First-principles data

compound  space group  functional  remark  ΔE_mix vs. Pmm2 Al₄As₃Sb and Pmm2 Al₄As₃P [meV per atom]
Al₁₂As₉SbP₂  No. 6  PBE+D3  doubtful: it includes the strain energy of another functional's geometry  4.065